First-principles data

ZnBe2S3 (Fdd2) / DFT (r2SCAN) / electron effective mass along b: 0.31 m0 / conduction-band effective mass along a: 0.34 m0 / electron m* (∥ c): 0.79 m0
C8H14O2N2 (P-1) / r²SCAN+rVV10 / me* at 9° from [110]: 2.6 m0 / effective electron mass at 15° to the c direction: 9.7 m0 / me* at 19° from [1−10]: 19 m0
Pb2CrO5 (C2/m) / DFT (r2SCAN) / electron effective mass along b: 1.4 m0 / mn* at 9° to the bc-plane normal: 2.1 m0 / effective electron mass at 9° to the c direction: 3.9 m0
TeSe2 (C2) / r²SCAN+rVV10 / me* at 25° from [101]: 0.10 m0 / me* at 5° from [10−1]: 0.21 m0 / electron effective mass along b: 0.24 m0